Computed values

[DFT-r2SCAN] InGaZnO4 (indium gallium zinc oxide) [P2/m, no. 10], complex formed by the H interstitial and the Ga vacancy (H_i–V_Ga), with its cations ordered, net spin 0 μB at charge 0 and 1 μB at charge -1, in a metastable form at charge 0 (remark: one charge is never the lowest (negative U); a lower electronic state was found; such values missed their lab check): Franck–Condon shift d_FC in charge state 0, from the geometry of charge state -1 = 0.30 eV, mean number of phonons emitted (Huang–Rhys factor) on relaxing in charge state 0 from the charge -1 geometry = 5.5, effective mode energy in charge state 0, one-dimensional 0/-1 configuration coordinate = 23 meV, Franck–Condon shift d_FC in charge state -1, from the geometry of charge state 0 = 0.33 eV, mean number of phonons emitted (Huang–Rhys factor) on relaxing in charge state -1 from the charge 0 geometry = 6.1, effective mode energy in charge state -1, one-dimensional 0/-1 configuration coordinate = 27 meV
[DD-PBE0 on HSE06 geometries] diamond cubic Si [Fd-3m], Al on Si's site next to In on Si's site, charge -1, spin 1/2, about C3v symmetry, nucleus: Si with 4 Si at 2.35 to 2.36 Å, 5.81 Å from the atom with the most spin, mean of 3 alike (remark: the isotropic part lacks core polarization): isotropic HFCC of ²⁹Si = -8.83 MHz, silicon-29 dipolar hyperfine coupling constant (A∥ − A_iso)/2 = -1.63 MHz
[HSE06-D3//r2SCAN+rVV10] C2H4 on free-standing monolayer MoS2 with 1/16 of the top-layer S atoms removed, coverage 0.72 per nm², intact (remark: not checked against measurements): adsorption energy (negative if bound) = -0.36 eV
[ωB97M-V//r2SCAN+rVV10] amorphous SiO2 with 4.1×10¹⁴ OH/cm², reaction O-H* + MoO2Br2 → O-MoO2Br* + HBr at a full inhibitor layer of acetic acid (bound by AcOH + OH* → C2H3O2* + H2O; 3.4 per nm²), less one molecule per cell,, 1.45 nm² cell (remark: not checked against measurements; one patch of a glass that a learned potential made; the slab has a lower form): transition-state energy relative to the separated reactants = 0.13 eV, E_a from the adsorbed state = 1.02 eV, shift of the transition-state energy by the inhibitor, inhibited less uninhibited surface, each at its best site = 0.12 eV, final-state energy with products adsorbed, relative to reactants at infinite separation = -0.30 eV, ΔE, separated reactants → separated products = 0.05 eV